Simulation summary

crystal & symmetry & functional & result \\
\hline
Tb$_3$BiO$_6$ & Ia$\bar{3}$, cubic & r²SCAN for the defects, against the other code's G0W0 band edges & p-type Fermi-level pinning energy relative to the G₀W₀ valence band maximum 0.78 eV; n-type doping limit below the G0W0 CBM 1.77 eV \\
15R-SiC & - & r²SCAN for the defects, against the other code's G0W0 band edges & p-type Fermi-level pinning energy relative to the G₀W₀ valence band maximum -0.22 eV; n-type doping limit below the G0W0 CBM -1.65 eV \\
Mg$_3$ZnO$_4$ & Pm$\bar{3}$m, cubic & r²SCAN for the defects, against the other code's G0W0 band edges & p-type Fermi-level pinning energy relative to the G₀W₀ valence band maximum 0.32 eV; n-type doping limit below the G0W0 CBM 1.15 eV \\
Sr$_{12}$Al$_{14}$O$_{33}$ & P1, triclinic & r²SCAN for the defects, against the other code's G0W0 band edges & p-type Fermi-level pinning energy relative to the G₀W₀ valence band maximum 2.93 eV; n-type doping limit below the G0W0 CBM -0.60 eV \\
HoGaO3 & P63cm & r²SCAN for the defects, against the other code's G0W0 band edges & p-type Fermi-level pinning energy relative to the G₀W₀ valence band maximum 2.16 eV; n-type doping limit below the G0W0 CBM -0.14 eV \\
scheelite ZrGeO$_4$ & - & r²SCAN for the defects, against the other code's G0W0 band edges & p-type Fermi-level pinning energy relative to the G₀W₀ valence band maximum 1.61 eV; n-type doping limit below the G0W0 CBM 1.10 eV \\
Bi$_2$O$_2$(SO$_4$) & C2/c, monoclinic & r²SCAN for the defects, against the other code's G0W0 band edges & p-type Fermi-level pinning energy relative to the G₀W₀ valence band maximum 1.61 eV \\
MgSn$_3$O$_7$ & P$\bar{1}$, triclinic & r²SCAN for the defects, against the other code's G0W0 band edges & p-type Fermi-level pinning energy relative to the G₀W₀ valence band maximum 2.28 eV; n-type doping limit below the G0W0 CBM -0.58 eV \\
normal spinel Mg$_2$SnO$_4$ & Fd$\bar{3}$m, cubic & r²SCAN for the defects, against the other code's G0W0 band edges & p-type Fermi-level pinning energy relative to the G₀W₀ valence band maximum 2.57 eV; n-type doping limit below the G0W0 CBM -0.55 eV \\
Cd$_4$Al$_6$O$_{13}$ & I$\bar{4}$3m, cubic & r²SCAN for the defects, against the other code's G0W0 band edges & p-type Fermi-level pinning energy relative to the G₀W₀ valence band maximum 2.32 eV; n-type doping limit below the G0W0 CBM -1.06 eV \\
Si$_8$C$_6$O$_7$ & P$\bar{3}$1m, trigonal & r²SCAN for the defects, against the other code's G0W0 band edges & p-type Fermi-level pinning energy relative to the G₀W₀ valence band maximum -0.41 eV; n-type doping limit below the G0W0 CBM -0.34 eV \\
KTaO3 & Pm-3m & r²SCAN for the defects, against the other code's G0W0 band edges & p-type Fermi-level pinning energy relative to the G₀W₀ valence band maximum 1.13 eV; n-type doping limit below the G0W0 CBM -1.12 eV \\
ilmenite NaSbO3 & R-3 & r²SCAN for the defects, against the other code's G0W0 band edges & p-type Fermi-level pinning energy relative to the G₀W₀ valence band maximum 2.47 eV; n-type doping limit below the G0W0 CBM -0.55 eV \\
MgCd3Te4 & P-43m & r²SCAN+rVV10 for the defects, against the other code's G0W0 band edges & p-type Fermi-level pinning energy relative to the G₀W₀ valence band maximum 0.63 eV; n-type doping limit below the G0W0 CBM -0.36 eV \\
TaSbO$_5$ & P2$_1$/c, monoclinic & r²SCAN for the defects, against the other code's G0W0 band edges & p-type Fermi-level pinning energy relative to the G₀W₀ valence band maximum 1.77 eV; n-type doping limit below the G0W0 CBM -1.20 eV \\
CsIr(SO4)2 & C2/m & r²SCAN for the defects, against the other code's G0W0 band edges & p-type Fermi-level pinning energy relative to the G₀W₀ valence band maximum -1.12 eV \\
TiSn$_7$O$_{16}$ & Immm, orthorhombic & r²SCAN for the defects, against the other code's G0W0 band edges & p-type Fermi-level pinning energy relative to the G₀W₀ valence band maximum 1.16 eV; n-type doping limit below the G0W0 CBM -1.44 eV \\